- tetragonal Mn2AlSi [I4/mmm], (100) surface plane, 7.5 Å film: SOGGA work function 4.6 eV
- Co2PtNi2, (001)-oriented film, about 8 Å thick ({110} on the underlying tetragonal axes): r²SCAN work function 4.2 eV
- MoCo2 [Cmcm], (001) surface, 8.2 Å film: GGA-PBEsol work function 4.9 eV
- hexagonal YFe6Si6 [P6/mmm], (10-11) surface plane, 7.4 Å film: r2SCAN+rVV10 work function 4.7 eV
- trigonal Ru3Pt2Ni [P3m1], (11-20) surface plane, 6.8 Å film: GGA-PBEsol work function 4.9 eV
- MoRu3Si2, (110)-oriented film, about 8 Å thick (on the ordered crystal's own axes): GGA-PBEsol work function 4.8 eV
- rhombohedral Co2AgCu [R3m], (11-20) surface plane, 6.5 Å film: HSE (remark: doubtful: the cells may be in different spin or electronic states, so their differences needn't come from the stated change) work function 4.1 eV
- trigonal SrLaZn2Si2 [P-3m1], (11-20) surface plane, 10.5 Å film: HISS work function 3.4 eV
- Ba5Ca, (10-10)-oriented film, about 13 Å thick ({11-20} on the underlying hexagonal axes), with Mg for the outermost Ba: GGA-PBEsol work function 3.1 eV
- orthorhombic NbW3Mo2 [Imma], (110) surface plane, 4.0 Å film: r2SCAN+SOC work function 4.2 eV
- rhombohedral Cu5Al2 [R-3m], (10-11) surface plane, 11.5 Å film: GGA-PBEsol (remark: doubtful: a label or description may not fit the structure that was computed) work function 4.4 eV
- tetragonal CaLa2Zn [P4mm], (110) surface plane, 7.7 Å film: GGA-PBEsol work function 2.9 eV
- tetragonal SrCo2Sb2 [I4/mmm], (101) surface plane, 8.0 Å film: r²SCAN work function 4.7 eV
- monoclinic Ba2CuP2O8 [C2/m], (001) surface plane, 19.8 Å film: vdW-DF-cx (remark: not the ground state; doubtful) work function 4.5 eV
- orthorhombic Y2Ge5 [Pmmn], (100) surface plane, 5.8 Å film: GGA-PBEsol work function 3.8 eV
- tetragonal Ti2CoGa [P4/mmm], (110) surface plane, 7.8 Å film: GGA-PBEsol work function 4.2 eV
- tetragonal Sn4PSe3 [I4/mmm], (100) surface plane, 11.6 Å film: HISS work function 4.5 eV
- tetragonal La4InTe3 [I4/mmm], (100) surface plane, 16.0 Å film: r2SCAN+SOC work function 3.1 eV
- tetragonal Ti5AlSb2 [I4/mcm], (101) surface plane, 9.2 Å film: vdW-DF-cx work function 3.5 eV
- tetragonal Si2C [I4_1/amd], (110) surface plane, 8.0 Å film: HSE work function 5.1 eV
- tetragonal CoSn4 [I4_1/acd], (001) surface plane, 11.5 Å film: DFT-LDA work function 4.7 eV
- cubic TiRhAs [F-43m], (110) surface plane, 10.3 Å film: DFT-LDA work function 4.4 eV
- Ni3Ge, (100)-oriented film, about 9 Å thick: r²SCAN work function 4.8 eV
- tetragonal TiAuAl [I4mm], (110) surface plane, 8.3 Å film: v2-sregTM work function 4.4 eV
- CaAuGa, (100)-oriented film, about 8 Å thick (on the ordered crystal's own axes), with Y for the outermost Ca: GGA-PBEsol work function 3.3 eV
- PdAuSn6Sb2, (100)-oriented film, about 12 Å thick (on the ordered crystal's own axes), with Pb for the outermost Sn: r²SCAN work function 3.7 eV
- orthorhombic ScTiGe4 [Amm2], (010) surface plane, 9.3 Å film: r²SCAN work function 4.2 eV
- BaAu2InBi [I-4m2], (100) surface, 9.4 Å film: r²SCAN work function 3.7 eV
- hexagonal La3RhIn3Sn2 [P-62m], (10-10) surface plane, 19.9 Å film: MGGAC work function 3.3 eV
- VMoSi, (10-10)-oriented film, about 12 Å thick (on the ordered crystal's own axes): GGA-PBEsol work function 4.7 eV
- TiTaMoAl [P4mm], (110) surface, 11.5 Å film: GGA-PBEsol work function 4.8 eV
- tetragonal Zr2PdAl2 [P4/mbm], (100) surface plane, 12.9 Å film: HSE12 work function 3.4 eV